Calculated properties

Formula; Space group; System; Theory; Remark; Result
B-substituted wurtzite Al0.67Sc0.33N (16.7% cation-site substitution); -; (0001) film, biaxial strain ε = -3%, one quasi-random cation arrangement in an Al24Sc16B8N48 cell; PBEsol; the same calculation in r2SCAN+rVV10 missed its lab check; "ε_∞,⊥ 5.83; ε∞ (E ∥ c) 5.91"
perovskite SrTiO3 with 5 Hf for Ti in 8 formula units; -; one quasi-random cell, stress-free; HSE06 on r2SCAN+rVV10 geometries; not checked against measurements; E − 0.375 E(perovskite SrTiO3) − 0.625 E(perovskite SrHfO3) 62.6 meV per formula unit
initially bare bixbyite In2O3(111), after adsorbing 0.6 HBr per nm²; -; 1.78 nm² cell; r2SCAN+rVV10; -; "mean Bader charge of added Br bonded to 2 In -0.63 e; mean bonded Br-In interatomic distance, added Br attached to 2 In 2.882 Å"
gas-phase dissociative electron attachment e⁻ + PCl2(SMe) → PCl2 + SMe⁻; -; -; CCSD(T)//ωB97X-D3(BJ); not checked against measurements; thermochemical threshold at 0 K 0.85 eV
the gas-phase dissociation NCl2Br → NCl2 + Br; -; -; r2SCAN-D4//ωB97X-D3(BJ); not checked against measurements; bond dissociation energy at 0 K 0.89 eV
a-In–Ga–Zn–O with cation ratio In:Ga:Zn = 5:1:3; -; "O atom (of a hydroxyl; neighbours Zn at 2.06 Å (which has 5 O), In at 2.17 Å (6 O), In at 2.39 Å (5 O); H at 1.015 Å; 1.01 Å from the defect) at interstitial H (charge -1; as a hydroxyl; nearest metals Zn at 2.4 Å, In at 2.6 Å, In at 2.7 Å, In at 2.7 Å and In at 2.8 Å)"; LAK on r2SCAN geometries; "such values missed their lab check; a learned potential made the glass; it may ionize in a larger cell; metals trap two of the electrons, and in HSE06 such forms are almost never as stable as charge +1"; "¹⁷O quadrupole coupling constant (C_Q) -3.48 MHz; EFG asymmetry parameter η 0.46"
orthorhombic Hf0.5Zr0.5O2(100) on amorphous SiO2; -; "O atom (bonded to 1 Si at 1.60 Å and 1 Zr at 2.06 Å with an angle of 103°; 2.6 Å from the defect's centre; 0.9 Å into the amorphous SiO2 from the interface) at interstitial H (charge -1; 1.1 Å into the orthorhombic Hf0.5Zr0.5O2 from the interface) in a stack"; r2SCAN ΔSCF on HSE06 geometries; "atoms' shifts narrowly missed their lab check; one small model of the interface; the alloy is an ordered stand-in; includes this model's interface dipole"; core-level O 1s binding-energy shift (relative to the mean line inside the orthorhombic Hf0.5Zr0.5O2 without the defect) -0.62 eV
SnO2 (P42/mnm) heavily doped with P to 1.1×10²¹ cm⁻³ (4.17% substitution of Sn); -; neutral dopants in a periodic supercell, undoped r2SCAN lattice parameters, without SOC; r2SCAN; the same calculation in HSE06 missed its lab check; "Fermi energy measured from the top of the valence band 2.773 eV; blue shift of the absorption edge 1.179 eV; optical (conductivity) effective mass of electrons 0.404 mₑ; intraband plasma frequency 1.98 eV"
polar orthorhombic (Pca21) Hf0.25Zr0.75O2 with uncompensated vacancies on 1.56% of the O sites; -; stress-free, one quasi-random Zr24Hf8O63 cell, uniform polarization reversal with oxygen crossing the cation planes, through Pbcm; LDA; not checked against measurements; "energy barrier for polarization reversal 125.7 meV per formula unit; total energy change on polarization reversal with the dopant configuration frozen 0.5 meV per formula unit; half the switched polarization along c 65.3 μC/cm2"
a-In–Ga–Zn–O with cation ratio In:Ga:Zn = 2:1:1; -; "In atom (neighbours O at 2.03, 2.05, 2.07, 2.19 and 2.52 Å; nearest metal Ga at 3.07 Å; 3.07 Å from the defect) at interstitial H (charge +1; as a hydroxyl; nearest metals Zn at 2.5 Å, In at 2.5 Å, In at 2.6 Å, Ga at 2.7 Å and In at 3.1 Å)"; HSE06 ΔSCF on r2SCAN geometries; "not checked against measurements; a learned potential made the glass; without the cell's charged background, about 0.2 eV higher per unit of positive charge"; In 3d core-level binding energy shift relative to the In average in the defect-free film 0.50 eV
a-Al2O3 with F coverage of 7.2 nm⁻²; -; "surface Al atom (bonded to 4 O; 2.7 Å below the surface's top heavy atom)"; HSE06 ΔSCF on r2SCAN+rVV10 geometries; "its lab check passed, but had no case like this; one small patch, and a learned potential made the glass; the surface is metastable, as it has a lower form"; XPS chemical shift of Al 2p3/2 from the substrate component 0.34 eV
ferroelectric lithium niobate; -; point defect In(Nb); r2SCAN; -; "nearest-neighbour In–O distance, charge state +4 2.02 Å; off-centre displacement of the In atom at charge +4 0.47 Å; nearest-neighbour In–O distance, charge state +3 2.03 Å; off-centre displacement of the In atom at charge +3 0.43 Å; nearest-neighbour In–O distance, charge state +2 2.02 Å; off-centre displacement of the In atom at charge +2 0.25 Å"
C–La pair (neutral atoms, isolated); -; lowest state found, referenced to the free atoms; scalar-relativistic LDA; not checked against measurements; interaction potential at an internuclear distance of 1.6 Å -4.641 eV
interstitial H near the interface of pseudomorphic Al0.25Ga0.75N on GaN(0001); -; 2.5 Å into the Al0.25Ga0.75N from interface 1, the Ga face, (0001), of GaN against Al0.25Ga0.75N, bonded to 1 Ga + 1 N at charge +1, bonded to 1 Al + 2 Ga at charge -1, Fermi level at the VBM of GaN, against H2 molecules; HSE06; "one site in one model; its depth differs with its charge; not checked against measurements"; E_form(q = +1) -0.62 eV
the reaction AlH2F* → AlH2* + F* on Al/Co-terminated CoAl(110); -; -; harmonic transition-state theory on RPBE//rev-vdW-DF2; -; "log10 of the rate constant of the forward reaction in s⁻¹ at 200 °C -3.7; log10 of the rate constant of the forward reaction in s⁻¹ at 300 °C -1.0; log10 of the rate constant of the forward reaction in s⁻¹ at 400 °C 1.0; log10 k_b (s⁻¹ per site, unit coverages) at 300 °C 12.4; log10 of the reactive sticking probability at 300 °C 0.0"
polar orthorhombic (Pca21) ZrO2 with Bi on 18.8% of the cation sites and compensating vacancies on 4.69% of the O sites; -; stress-free, one quasi-random Zr26Bi6O61 cell, uniform polarization reversal with oxygen crossing the cation planes, through Pbcm; LDA; "the same calculation in r2SCAN+rVV10 missed its lab check; a more distorted form of the stress-free polar phase is lower; real films switch at far lower fields"; "intrinsic coercive field from the maximum slope of the switching path, forward 17.1 MV/cm; theoretical intrinsic coercivity from the steepest slope of the polarization-reversal path, backward 11.5 MV/cm"
reaction Mo(N(CH3)2)* → Mo(CH3NCH2)* + H* on Mo/N-terminated β-Mo2N(001); -; -; harmonic transition-state theory on RPBE//rev-vdW-DF2; the barrier may be too low, as DFT didn't follow the whole path; "log10 of the rate constant of the forward reaction in s⁻¹ at 200 °C 9.7; log10 of the rate constant of the forward reaction in s⁻¹ at 300 °C 10.5; log10 of the rate constant of the forward reaction in s⁻¹ at 400 °C 11.0; log10 k_b (s⁻¹ per site, unit coverages) at 300 °C 10.3"
CoSi2; Fm-3m; Ru on Co's site; optB86b-vdW on r2SCAN geometries; not checked against measurements; Ru impurity formation energy, referenced to bulk Ru and bulk Co 0.93 eV
AlMe2Cl adsorbed on hydroxylated bixbyite Y2O3(111), with 3.1 bridging OH per nm²; -; non-dissociative adsorption, θ = 0.52 nm⁻²; ωB97M-V//r2SCAN+rVV10; "not checked against measurements; counts from the monomer, though the vapour can be largely dimers"; adsorption energy, negative when adsorption is favourable -3.42 eV
the gas-phase dissociative ionization e⁻ + AlH2(NEtMe) → AlH2 + NEtMe⁺ (rearranged) + 2 e⁻; -; -; ωB97M-V//ωB97X-D3(BJ); not checked against measurements; thermochemical threshold at 0 K 9.27 eV
the reaction Ta((CH3)3CNH)(NH2)* → Ta((CH3)3CNH)(NH)* + H* on N-terminated ε-TaN(10-11); -; -; r2SCAN+rVV10//rev-vdW-DF2; this method puts whole depositions too far uphill; ΔE_rxn (species adsorbed separately) -1.00 eV
4H-SiC; P63mc; Se on C's site, in its lowest form at each charge; DD-r2SCAN; not checked against measurements; "P_min (q = +1, E_F at VBM), lowest principal value of the elastic dipole tensor P_ij (P > 0 for expansion) 16.9 eV; second-largest principal value of the elastic dipole tensor P_ij at q = +1 with the Fermi level at the valence band edge (positive sign for expansion) 21.4 eV; largest elastic dipole eigenvalue at charge +1, Fermi energy at the valence-band maximum (positive if the lattice expands) 22.8 eV"
interstitially incorporated O2 molecule in amorphous InGaZnO4 prepared by melt quenching at 3 K/ps; -; next to a void, where at charge 0 it settles as molecular O2 in the triplet state, both O atoms lacking bonds to metal cations; HSE06; "a learned potential made the glass; not checked against measurements, and a related check on crystals missed; one site in one model"; effective U of the defect 0.25 eV
HfO2:Sr (Pca2₁, 3.12% cation-site substitution, 1.56% of O sites vacant for charge balance); -; (001) layer under equibiaxial strain of -1%, one Hf31SrO63 special quasi-random cell, domain-wall-free polarization reversal through the tetragonal phase; HSE06 on r2SCAN+rVV10 geometries; "not checked against measurements; the tetragonal structure is distorted"; energy barrier for polarization reversal 68.5 meV per formula unit
Au3Cd; Pm-3m; r2SCAN structure; LAK + Boltzmann transport with a constant relaxation time; the same calculation in r2SCAN missed its lab check on Hall coefficients for a constant mean free path; ordinary R_H (295 K, B → 0) -0.377 ×10⁻¹⁰ m³/C
O atom transfer from adsorbed MoO2I to the Si-terminated Mo3Si(110) surface, leaving MoOI*; -; -; r2SCAN+rVV10//rev-vdW-DF2; this method puts whole depositions too far uphill; ΔE_rxn (species adsorbed separately) 0.27 eV
interstitial H near the interface of amorphous Al2O3 on amorphous SiO2; -; 4.9 Å into the amorphous Al2O3 from interface 2, bonded to 1 O at charge +1, bonded to 2 Al at charge -1, Fermi level at the VBM of amorphous Al2O3, against H2 molecules; HISS; "one site in one model; includes a wider rearrangement of the stack; not converged with the cell's size; not checked against measurements"; E_form(q = -1) 4.88 eV
zinc-blende gallium phosphide; -; point defect Ti(Ga); r2SCAN; the spin is unsure; "number of unpaired electrons in the +1 charge state 0.0; number of unpaired electrons in the 0 charge state 1; number of unpaired electrons in the -1 charge state 2; Ti site-projected magnetic moment inside the PAW augmentation sphere, defect charge 0 0.81 μB; Ti site-projected magnetic moment inside the PAW augmentation sphere, defect charge -1 1.33 μB"
gaseous FeCpH⁺; -; quartet, rearranged, cation of: (cyclopentadienyl)hydridoiron; ωB97X-D3(BJ); -; "d_min(Fe–C) 2.135 Å; d_min(Fe–H) 2.540 Å"
As-doped 4H-SiC (P6₃mc, 1.0×10²¹ cm⁻³, 2.08% of C sites substituted); -; neutral impurity under periodic boundary conditions, hexagonal-layer site surrounded by 4 Si, site-symmetry group 3m, cell held at the undoped r2SCAN lattice, without spin-orbit coupling; TASK on r2SCAN geometries; "not checked against measurements; another form is close in energy, and other methods may prefer it"; "doping-induced valence band edge shift (aligned at the host cores) 0.029 eV; VBM spectral weight 95 %; As-projected weight of the valence-band edge 4.5 %; CBM energy of the doped crystal relative to the pristine CBM, after alignment at the host cores -0.111 eV; spectral weight P_Km(k) of the conduction band edge state 99 %; percentage contribution of arsenic to the conduction band minimum (CBM) 1.8 %"
Ni3Mg2Si Laves phase; -; (11-20)-oriented single crystal, current in the (11-20) plane at 90° to [1-10-1], completely diffuse boundary scattering at the surfaces; r2SCAN + a Boltzmann size-effect model; "not checked against measurements; its bulk resistivity comes from a calculation that missed its lab check"; "electrical resistivity at T = 295 K for a square cross-section interconnect line with 5 nm width 72.4 micro-ohm cm; electrical resistivity at T = 295 K for a square cross-section interconnect line with 10 nm width 44.3 micro-ohm cm; electrical resistivity at T = 295 K for a square cross-section interconnect line with 20 nm width 30.2 micro-ohm cm"
aqueous equilibrium [Ce(H2O)9]⁴⁺ + C2H3O2⁻ ⇌ [Ce(C2H4O2)(OH)(H2O)7]³⁺ + H2O; -; ligand, in any protonation state: acetate; PBE0-D3(BJ)/SMD//B3LYP-D4 with 12 explicit outer waters; "the same calculation in ωB97M-V/SMD missed its lab check; the method's mean absolute error on like measurements is 2.2 log units"; lg K for complex formation at 25 °C 6.7